Computed values

cyclo[CCCH2CH2CH(O)CCHCH] adsorbed on Ir(100) was studied in rev-vdW-DF2 (remark: this method missed its lab check), where its formation energy w.r.t. H$_2$O(g) + CH$_4$(g) + H$_2$(g) equals 6.96 eV.